Within Boltzmann equation in r2SCAN+U, Ni₁₅O₂₄Ti₄ in P3̄m1, No. 164 (temperature: 300, grain: 1) is found to have an average phonon linewidth-to-frequency ratio at 300 K from the Boltzmann transport equation with r2SCAN+U of 1.37 % and a proportion of κ_lat due to intermode phonon tunnelling at 300 K (Boltzmann transport, r²SCAN+U) of 4.92 %.
GaNi₅S in P4/mmm, No. 123 was studied in DFT (r2SCAN), where its ΔE_f equals -0.29 eV atom⁻¹.
molybdenum(III) oxide in R3̄c, No. 167 was studied in r2SCAN+rVV10, where its net spin moment equals 0.00 Bohr magnetons per atom.
Within r2SCAN+D4, SSb₂Te₂(0001) in R3̄m, No. 166 is found to have a surface energy of 0.13 J/m2.
Within r2SCAN+rVV10, Sb₂TeY₃ in Immm, No. 71 is found to have a net spin moment of 0.00 Bohr magnetons per atom.
Within DFT (r2SCAN), coesite (silica) is found to have a calculated energy gap of 6.53 eV. Experiment gives SiO2 (amorphous, fused silica) a band gap of 9.0 eV (298 K).
orthorhombic germanium monosulfide was studied in HSE06, on the structure from r2SCAN+D4, of the electrons alone, at long wavelengths, where its birefringence Δn calculated with HSE06 equals 0.125 and its n (HSE06) equals 3.145. Experiment gives it a refractive index of 3.267 (at 589 nm).
Within strained cells' stresses (r2SCAN+rVV10), Br₂I₂Ta in Immm, No. 71 is found to have an AMSET input longitudinal modulus of 33 GPa.
PtSb₂Zr₆ in P6̄2m, No. 189 was studied in the Boltzmann equation for a metal (on r2SCAN's electron-phonon coupling, with PBEsol's spin-orbit correction), where its electron MFP at 300 K (r²SCAN, incl. SOC correction if any) equals 4.2 nm, its phonon-limited electrical resistivity at 300 K (r2SCAN, including any spin-orbit correction) equals 48.65 μΩ cm, its line resistivity at 8 nm linewidth and 300 K (square cross-section, r2SCAN with any spin-orbit coupling correction) equals 25.4 μΩ cm, its electron momentum relaxation time at 300 K (Drude model) equals 9.9 fs, its maximum-to-minimum directional resistivity ratio from r2SCAN with any spin-orbit coupling correction equals 6.60 and its phonon-limited resistivity at 300 K along the most conductive direction (r2SCAN, with any spin-orbit correction) equals 21.13 μΩ cm.
Within r2SCAN+rVV10, In₂S₃Si in P1̄, No. 2 is found to have a bulk modulus K of 19 GPa.
Within DFT (r2SCAN), Ca₃NTl in Pm3̄m, No. 221 is found to have a shear modulus μ of 38 GPa and a Young's modulus of 92 GPa.
Within r2SCAN+D4, with independent particles, Sb₂Se₅Te in Cmcm, No. 63 is found to have a 365 nm k value of the film of 2.38 and a n_film(365 nm) of 2.28.
Within DFT (r2SCAN), Ga₃Pd₂Pr in P6/mmm, No. 191 is found to have a shear modulus μ of 55 GPa and a Young's modulus of 143 GPa.
Within r2SCAN+rVV10, the (1-10) surface of Hg8Bi in P-1 (remark: perhaps lowered by a distortion) is found to have a surface energy of 0.51 J/m2.
InNi₃ in P6₃/mmc, No. 194 was studied in DFT-PBEsol, where its mean linear thermal expansion coefficient at 300 K (full QHA, PBEsol) equals 13.6 ×10⁻⁶ K⁻¹ and its absolute ratio of negative- to positive-Grüneisen mode contributions to thermal expansion at 300 K (PBEsol) equals 0.00 %.
NNi₂Pr₆ in C2/m, No. 12 was studied in DFT (r2SCAN) (remark: 4f moments left out; the magnetic order is undecided), where its highest magnetic moment on any atom equals 0.05 Bohr magnetons, its magnetisation μ_0M equals 0.03 T, its abs((N_↑ − N_↓)/(N_↑ + N_↓)) at E_F equals 3 % and its magnetic energy difference ΔE = E_other − E_FM (lowest-energy other order) equals 1 meV per magnetic atom.
Within DFT (r2SCAN), Ru₅Si₃ in Pbam, No. 55 is found to have a bulk modulus K of 268 GPa.
anti-Th3P4-type Sb₃Y₄ was studied in r2SCAN+rVV10, where its bulk modulus K equals 70 GPa.
Within r2SCAN+rVV10, Ag₂AlInSe₄ in I4̄, No. 82 is found to have a κ_L along a at 300 K (BTE, r2SCAN) of 0.53 W m⁻¹ K⁻¹, a κ_L along b at 300 K (r2SCAN, phonon BTE) of 0.53 W m⁻¹ K⁻¹, a lattice thermal conductivity along [001] at 300 K obtained by solving the BTE with r2SCAN force constants of 0.44 W m⁻¹ K⁻¹, a MFP below which phonons contribute 50% of κ_lat at 300 K (r²SCAN, BTE) of 4.0 nm, a Tr(κ_L)/3 of the isotopically pure material at 300 K (BTE, r2SCAN functional) of 0.50 W m⁻¹ K⁻¹ and a four-phonon contribution to the total scattering rate of heat-carrying phonons at 300 K (BTE, r2SCAN) of 39.0 %.
Within PBEsol, with the gap widened to HSE06's, Ag₂BaO₂ in I4₁/amd, No. 141 is found to have an electronic dielectric constant with a scissor shift to the HSE06 band gap of 5.1 and a static permittivity ε_s (HSE06-corrected band gap) of 19.3.
AlB2-type tantalum diboride in P6/mmm, No. 191 was studied in DFT-PBEsol, where its net spin moment equals 0.00 Bohr magnetons per atom.
GaNNb₃(130) in Cmcm, No. 63 was studied in DFT (r2SCAN), where its workfunction equals 4.21 eV.
HfOZr₃ in C2/m, No. 12 was studied in linear response in r2SCAN, where its electron-phonon coupling constant λ (r2SCAN) equals 0.35.
MgFeGaO4 in Imma was studied in r2SCAN+U, where its highest magnetic moment on any atom equals 4.03 Bohr magnetons, its magnetisation μ_0M equals 0.00 T and its magnetic energy difference ΔE = E_other − E_FM (lowest-energy other order) equals -10 meV per magnetic atom.
Within DFT (r2SCAN), NpRu6Al5 in Cmmm is found to have an average volume per atom of 14.2 Å^3/atom.
InSbTe₃ in R3m, No. 160 was studied in r2SCAN+rVV10, averaged at 300 K, where its ⟨m_h*⟩ equals 0.58 m_0.
Within DFT (r2SCAN), Ce₄MgN₅ in I4/m, No. 87 is found to have a calculated density of 6.99 g cm⁻³, a decomposition energy (negative if stable) of 68 meV/atom, an E_coh of 5.63 eV atom⁻¹ and an electronic density of states at the Fermi level N(E_F) of 0.88 per eV per atom.
MgSb2O6 in P42/mnm (temperature: 300, grain: 50, mass of: Mg, mass: 65.4) was studied in Boltzmann equation in r2SCAN, with Mg's mass set to 65.4, where its relative coherence contribution to the lattice thermal conductivity at 300 K (BTE, r2SCAN, one element's mass changed) equals 1.05 %, its four-phonon contribution to the total scattering rate of heat-carrying phonons at 300 K with one element's mass modified (BTE, r2SCAN) equals 3.1 %, its Λ_50 at 300 K (phonon BTE, r2SCAN, mass of one element changed) equals 102.7 nm, its a-axis lattice thermal conductivity κ_lat at 300 K with mass substitution on one element (r2SCAN, phonon BTE) equals 29.38 W m⁻¹ K⁻¹, its κ_L along b at 300 K (r2SCAN, phonon BTE, modified mass for one element) equals 29.38 W m⁻¹ K⁻¹ and its κ_ph ∥ c (300 K, phonon BTE, DFT-r2SCAN, modified mass for one element) equals 34.86 W m⁻¹ K⁻¹.
AgIn₂SbTe₂ in I4̄m2, No. 119 was studied in DFT (r2SCAN), where its shear modulus μ equals 16 GPa and its Young's modulus equals 43 GPa.
CaFeO₁₀Si₄ in P4/ncc, No. 130 was studied in r2SCAN+U, where its calculated density equals 2.95 g cm⁻³ and its decomposition energy (negative if stable) equals 15 meV/atom.
Within DFT (r2SCAN), the (11-2) surface of Ag3ZnIn in P-1 is found to have a surface energy of 0.75 J/m2.
TiTa2Nb2 in C2/m was studied in DFT (r2SCAN), where its ratio of the two largest principal plasma energies (smaller/larger) equals 0.94, its solar-weighted absorptance of a planar surface equals 32 %, its visible light transmittance of a film 10 nm thick equals 32 %, its quasi-static Q_LSPR (−ε_1/ε_2) at 633 nm equals 0.44, its optical reflectivity at a wavelength of 633 nm equals 56 % and its polarization-dependent reflectance difference (633 nm) equals 2 points.